DFT results

We ran r²SCAN on TaMo4C (P4mm) and found that its V/N is 14.2 Å³ per atom.

We ran r²SCAN on monoclinic YScFe<sub>2</sub>CoIr (Cm, No. 8) and found that its V/N is 15.9 Å³ per atom.